{"formula": "hydroxylated α-Al2O3(0001), with 15.3 bridging OH per nm²", "case": "reaction O-H* + ZrI4 → O-ZrI3* + HI (first ligand exchange), 1.37 nm² surface cell", "xc": "r2SCAN+rVV10", "saddle-point distance R(H···I) of the bond formed in the reaction [Å]": 1.79, "saddle-point distance R(Zr···O) of the bond formed in the reaction [Å]": 2.05, "TS bond length of the scissile O-H bond [Å]": 1.51, "TS bond length of the scissile Zr-I bond [Å]": 3.65, "lower limit on ν_i of the TS imaginary mode [cm⁻¹]": 478}